Simulation summary

CuInTe2 [I-42d] / HSE06+D3 / energy of formation -0.33 eV per atom [observed: formation enthalpy -107.1 kJ/mol]
LuNa2IO6 [Pc] / DFT (PBE) / energy of formation -1.62 eV per atom
Mn2FeO6 [P-421m] / r2SCAN+U / energy of formation -1.64 eV per atom
WRb2Cl6 [I4/mmm] / HSEsol / energy of formation -1.54 eV per atom [observed: WRb2Cl6 (Fm-3m): formation enthalpy -1430 kJ/mol (298 K, combustion calorimetry)]
InMg2NaS4 [I-42m] / r2SCAN meta-GGA / energy of formation -1.34 eV per atom
Co4Mn2NbTi [R-3m] / r2SCAN meta-GGA / energy of formation -0.30 eV per atom
ScBa2AgO4 [P4/mmm] / r2SCAN meta-GGA / energy of formation -2.71 eV per atom
Mn3LiAsTe2 [P21/m] / r2SCAN meta-GGA / energy of formation -0.65 eV per atom
VMnKO4 [I-4] / r2SCAN+U / energy of formation -2.31 eV per atom
HfAuAl [Pnma] / r2SCAN meta-GGA / energy of formation -0.59 eV per atom
PtFeGe2 [P21/m] / r2SCAN meta-GGA / energy of formation -0.23 eV per atom
WZrO5 [Cmcm] / DFT (PBE) / energy of formation -2.71 eV per atom